Calculated properties

We ran rev-vdW-DF2 on BeS in P3̄m1, #164 and found that its volume per atom is 15.7 Å³ per atom.

We ran r2SCAN+SOC on Rh₂Ti in Cmmm, #65 and found that its volume per atom is 14.2 Å³ per atom.

When PdWHf₂ in Cmmm, #65 is calculated with SOGGA, the average DOS within approximately ±0.4 eV of the Fermi level is 0.684 states/eV per atom.

When GaHg₂CuS₄ in I4̄, #82 is calculated with DFT-PBEsol (remark: without LO-TO splitting), the top zone-centre optical mode is 338 cm^-1.

When SnFeAg₂S₄ in Fmm2, #42 is calculated with DFT-PBEsol, the a is 7.754 Å, the b-axis lattice constant is 7.763 Å, the lattice constant c is 11.60 Å, the crystal density is 4.934 g/cm3 and the ⟨d_NN⟩ is 2.334 Å. Experimentally, SnFeAg2S4 (hocartite, tetragonal, I-42m) has a density of 4.77 g/cm³.

When ZnPd₂Zr₃ in P4mm, #99 is calculated with DFT-r2SCAN, the volume per atom is 18.5 Å³ per atom.

We ran DFT-r2SCAN on Mo2Ru4AgAl in R-3m and found that its volume per atom is 14.5 Å³ per atom.

We ran RPA@r2SCAN on CdMg₃B₈ in P6/mmm, #191 and found that its mixing enthalpy with respect to P6/mmm MgB₂ and P6/mmm CdB₂ is 8.582 meV atom⁻¹.

When Al₃InN₃As in P3m1, #156 is calculated with SevenNet-l3i5 (machine-learned potential) (remark: doubtful: it relaxed to a cell whose proportions differ from the given one's by over 8%), the lowest zone-centre optic mode frequency (negative when imaginary) is 54.60 cm^-1.

When Ru₃Nb₂Mg in P4/mmm, #123 is calculated with DFT-HSE06 (remark: doubtful: the average over energy may be far from the value at the Fermi level itself, and can even change the other way), the average DOS within approximately ±0.2 eV of the Fermi level is 0.158 states/eV per atom.

We ran SevenNet-0 (machine-learned potential) on Na2AcYSe4 in P2/m and found that its lowest zone-centre optic mode frequency (negative when imaginary) is 49.76 cm^-1.

When WO₃ in P4̄2₁m, #113 is calculated with B3LYP, the calculated minimum direct energy gap is 2.881 eV. In experiments on WO3 (P21/c), the smallest direct gap is 3.5 eV (direct optical gap, photoelectrochemical).

When PdTa₂ in Fmmm, #69 is calculated with PET-OMat-S (machine-learned potential) (remark: without LO-TO splitting), the top zone-centre optical mode is 167 cm^-1.

We ran PET-OMat-S (machine-learned potential) on SnZnCu₂S₂Te₂ in Fmm2, #42 (at a pressure of 2 GPa) and found that its volume per atom is 23.8 Å³ per atom.

We ran DFT-r2SCAN on Ga₂Ir₂YMg in P3̄m1, #164 (biaxial ε_∥ = +1%, (0001) plane) (remark: without LO-TO splitting) and found that its top zone-centre optical mode is 293 cm^-1.

We ran EAM (force field) on Cu₄Mo in R3̄m, #166 and found that its volume per atom is 13.3 Å³ per atom.

We ran DFT-PBEsol on ZnIr₂Ba₂ in R3̄m, #166 and found that its average DOS within approximately ±0.2 eV of the Fermi level is 0.713 states/eV per atom, its stiffness matrix element C11 is 132.0 GPa, its stiffness matrix element C12 is 50.40 GPa, its stiffness matrix element C13 is 3.12 GPa, its stiffness matrix element C33 is 29.99 GPa and its stiffness matrix element C44 is -2.05 GPa.

We ran r2SCAN+SOC on SrMgCu2 in R-3m and found that its volume per atom is 22.9 Å³ per atom.

When Sc2Al in I4/mmm is calculated with DFT-PBEsol, the phonon-limited basal-plane resistivity at 300 K is 35.81 μΩ-cm, the phonon-induced electrical resistivity in the c direction at 300 K is 55.76 μΩ-cm, the electron-phonon mass enhancement parameter λ is 0.330 and the electron MFP at 300 K is 4.177 nm.

When CrTiSi3C5 in P3m1 (+1% biaxial strain in the (0001) plane) is calculated with DFT-r2SCAN, the strain along the (0001) plane normal is -0.501 %.

When Pb4SSe2Te in R3m is calculated with DFT-r2SCAN (remark: doubtful), the conduction-band effective mass is 0.16 m_0.

We ran DFT-HSE06 on NiIrZrSi₂ in I4̄m2, #119 (keeping the ZrCoNiSi₂ lattice) (remark: without LO-TO splitting) and found that its top zone-centre optical mode is 634 cm^-1.

We ran DFT (LDA) on ScLiI₄ in P2/m, #10 and found that its lowest zone-centre optic mode frequency (negative when imaginary) is 52.81 cm^-1.

We ran DFT-PBEsol on Al₄MgCa in F4̄3m, #216 and found that its bulk elastic modulus is 61 GPa.